{"formula": "Ru", "sg": "P63/mmc", "case": "Al-N pair (Al on Ru's site and interstitial N), 96-site supercell, 1.99 Å apart, sharing 2 host neighbours, N beside 5 Ru", "xc": "r2SCAN", "relaxation volume change ΔV_rel on pairing [Å^3]": -1.1, "greatest distance moved by a host atom [angstrom]": 0.13, "q_Bader(Al) [e]": 2.09, "minimum Al-Ru distance [angstrom]": 2.57, "off-center displacement of Al [angstrom]": 0.14, "q_Bader(N) [e]": -1.33}
{"formula": "Cu", "sg": "Fm-3m", "case": "brittle cleavage along a (100) sheet of Cd solutes occupying Cu lattice sites, 3.92 Cd atoms/nm² (1 per 4 primitive surface cells), charge-neutral supercell, cleaved between atomic layers 1.79 Å apart", "xc": "RPBE on rescaled r2SCAN geometries", "remark": "the same calculation in r2SCAN missed its lab check", "relaxed ΔW_sep per Cd atom (bulk-to-surface E_seg, negative if embrittling) [eV]": -0.90, "relative change in relaxed work of separation with respect to the pure crystal [%]": -21.4}
{"formula": "bilayer of one H-MoTe2 layer on one polar CuBiP2S6 layer", "case": "√3×√3 on 1×1 cells, rotated by 30°, the polar layer strained to fit, the polar layer's dipole towards H-MoTe2, which lies on its side with the Cu", "xc": "r2SCAN+rVV10", "remark": "not checked against measurements", "interlayer binding energy Eb [meV Å⁻²]": 19.68, "vertical distance between the nearest atomic planes of adjacent layers [angstrom]": 3.380, "electrostatic potential jump across the slab, top minus bottom vacuum [V]": 0.339, "electron transfer from the polar layer to H-MoTe2 [×10¹² cm⁻²]": -1.51}
{"formula": "amorphous Ga-Zn-O with Ga:Zn = 1:2", "case": "Zn atom (bonded to 5 O; to 4 O without the defect; 3.69 Å from the defect) at an O vacancy (charge 0; the missing O was bonded to 3 Ga; nearest metals Ga at 1.4 Å, Ga at 1.7 Å, Ga at 2.4 Å, Zn at 3.4 Å and Zn at 3.7 Å)", "xc": "r2SCAN", "remark": "such values missed their lab check; a learned potential made the glass; includes a lasting rearrangement of the glass", "QCC C_Q for Zn-67 [MHz]": -15.4, "electric field gradient asymmetry parameter": 0.66}
{"formula": "cubic Sc2O3", "sg": "Ia-3", "case": "B on O's site", "xc": "DD-RSH-CAM", "remark": "the host's gap may be too wide", "transition level (2+/0) above Ev [eV]": 5.24, "transition level (2+/0) below Ec [eV]": 2.04}
{"formula": "the reaction Sc(Me-amd)Cp2* → Sc(Me-amd)(Cp)* + (Cp)* on Al/Sc-terminated Al3Sc(111) precovered with 10.3 Sc per nm²", "case": "2.03 nm² cell, Me-amd: N,N'-dimethylacetamidinate", "xc": "r2SCAN+rVV10//rev-vdW-DF2", "remark": "the same calculation in rev-vdW-DF2 missed its lab check on clean surfaces' barriers; the path may rise further; only an estimate, as no saddle converged; the top lies below the separated reactants or products", "transition-state energy relative to the gas-phase reactant [eV]": -4.23}
{"formula": "WCl6* → WCl5* + Cl* on the Si-terminated tetragonal WSi2(112) surface with 4.8 CH3/nm² preadsorbed", "case": "lateral cell area: 1.24 nm²", "xc": "optB88-vdW//rev-vdW-DF2", "remark": "the same calculation in rev-vdW-DF2 missed its lab check on clean surfaces' barriers; the barrier may be too high, as the path starts above the reactants' lowest state; the layer rearranges into a higher form than its reference, and a lower one may exist; it binds differently on the clean surface", "TS energy shift, covered minus clean surface, gas-referenced [eV]": 1.87}
{"formula": "reaction Al(iPr-amd)(C2H5)* → Al(iPr-amd)* + C2H5* on Al-terminated Ni2Al3(10-11)", "case": "iPr-amd: N,N'-diisopropylacetamidinate", "xc": "r2SCAN+rVV10//rev-vdW-DF2", "remark": "the same calculation in rev-vdW-DF2 missed its lab check; the barrier may be far too high, as the top wasn't joined to the reactant; no saddle, as the path falls straight to the products", "barrier along the proposed path, relative to the adsorbed reactant [eV]": 1.04}
{"formula": "extra H atom at an interstitial site near the amorphous La2O3/amorphous SiO2 interface", "case": "located 5.5 Å from interface 1 within a-La2O3, at q = +2 bonded to 1 La + 1 O, at q = -1 bonded to 4 La, EF at the amorphous La2O3 VBM, vs molecular H2", "xc": "r2SCAN", "remark": "one site in one model; not checked against measurements", "formation energy for a defect charge of +2 [eV]": -2.33}
{"formula": "amorphous Ga-Zn-O with Ga:Zn = 1:1", "case": "Ga atom (bonded to 4 O; to 5 O without the defect; 3.94 Å from the defect) at an O vacancy holding one H (charge +1; as H on metal; the missing O was bonded to 1 Ga and 3 Zn; nearest metals Zn at 2.0 Å, Zn at 2.0 Å, Ga at 2.1 Å, Zn at 2.1 Å and Ga at 3.2 Å)", "xc": "r2SCAN", "remark": "not checked against measurements; a learned potential made the glass; without the cell's charged background, about 0.2 eV higher per unit of positive charge; with the core hole its sign may differ", "Ga 1s BE shift (initial state only) vs. mean Ga BE of the defect-free film [eV]": 0.38, "ΔEB(Ga 1s, initial state) with respect to the same site in the defect-free cell [eV]": 0.41}
{"formula": "MgAl2O4 spinel", "case": "tungsten substituting for magnesium (W_Mg)", "xc": "r2SCAN with HSE06 band edges", "remark": "spin-orbit coupling matters here, and is left out; less sure for a partly filled d or f shell; an unsure finite-size correction; the host's gap may be too narrow", "transition level (4+/3+) above Ev [eV]": 1.81, "transition level (4+/3+) below Ec [eV]": 5.37, "triple donor level (3+/2+) above Ev [eV]": 2.33, "triple donor level (3+/2+) below Ec [eV]": 4.85}
{"formula": "β-ZrF4 (-111) surface", "case": "reaction Zr* + 4 F* + 3 HNMe2(g) → Zr vacancy + ZrF(NMe2)3(g) + 3 HF(g) at a top Zr atom (originally bonded to 6 F), A = 1.80 nm² per surface cell", "xc": "rev-vdW-DF2//r2SCAN+rVV10", "remark": "r2SCAN+rVV10 missed its lab check on which materials etch", "overall reaction energy, normalised to the number of atoms removed [eV]": 5.43}
{"formula": "α-quartz SiO2", "sg": "P3221", "case": "boron–hafnium complex (B_Si–Hf_Si), charge 0, spin 1/2, about C1 symmetry, nucleus: B with 4 O at 1.40 to 1.49 Å, part of the defect, 1.48 Å from the atom with the most spin", "xc": "DD-PBE0 on HSE06 geometries", "¹¹B isotropic HFCC [MHz]": -25.3, "b(¹¹B) (A∥ = a + 2b) [MHz]": -2.78, "CQ(¹¹B) [MHz]": 1.15, "integrated spin magnetization in the atom's Voronoi volume [electrons]": -0.019}
{"formula": "t-phase ZrO2 (space group P42/nmc) with 3.12 cation% Mg and 3.12 cation% Mo", "case": "σ = 0, single SQS configuration, Zr30MgMoO64", "xc": "LDA", "remark": "the same calculation in r2SCAN+rVV10 missed its lab check", "total energy difference with respect to the polar Pca2_1 polymorph [meV per formula unit]": -1.7}
{"formula": "gaseous MnF4", "case": "name: manganese tetrafluoride", "xc": "G0W0@ωB97X-D3(BJ)//ωB97X-D3(BJ)", "remark": "not checked against measurements", "electron binding energy of occupied level 1, numbered downward from the highest with degenerate levels taken together [eV]": 13.1, "electron binding energy of occupied level 2, numbered downward from the highest with degenerate levels taken together [eV]": 14.1, "electron binding energy of occupied level 3, numbered downward from the highest with degenerate levels taken together [eV]": 15.3, "electron binding energy of occupied level 4, numbered downward from the highest with degenerate levels taken together [eV]": 15.7, "electron binding energy of occupied level 5, numbered downward from the highest with degenerate levels taken together [eV]": 15.8, "electron binding energy of occupied level 6, numbered downward from the highest with degenerate levels taken together [eV]": 16.3}
{"formula": "the reaction SiH3N(CH3)2* → N(CH3)2* + SiH3* on Si-terminated CoSi2(111) precovered with 6.3 CH2CHCH2 per nm²", "case": "1.12 nm² cell", "xc": "optB88-vdW//rev-vdW-DF2", "remark": "the same calculation in rev-vdW-DF2 missed its lab check on clean surfaces' barriers; the barrier may be too high, as the path starts above the reactants' lowest state; the surface itself rearranges; the layer rearranges into a higher form than its reference, and a lower one may exist; the search may have missed a lower arrangement of the layer; the barrier may be too low, as DFT didn't follow the whole path; a lower path may have been missed", "transition-state energy relative to the gas-phase reactant [eV]": 6.39}